First-principles data

According to HSE06, polar Pca2₁ HfO2 with cation-site fractions of 3.12% Y and 3.12% Nb (zero pressure, one Hf30YNbO64 SQS) has a mean static permittivity (at fixed strain) of 21.5, a static permittivity along the long axis a (at fixed strain) of 18.9, a static permittivity along b (at fixed strain) of 23.3 and a static permittivity along the polar axis c (at fixed strain) of 22.2.
According to r2SCAN, polar Pca2₁ HfO2 containing Ba on 3.12% of cation sites together with compensating O-site vacancies on 1.56% of O sites ((111) film, in-plane biaxial strain -1%, a single quasi-random Hf31BaO63 configuration) (remark: not checked against measurements) has a mean static permittivity (at fixed strain) of 21.3, a static permittivity normal to the film (at fixed strain) of 22.3, a mean optical permittivity of 4.69, a static permittivity along the long axis a (at fixed strain) of 19.2, a static permittivity along b (at fixed strain) of 22.3 and a static permittivity along the polar axis c (at fixed strain) of 22.3.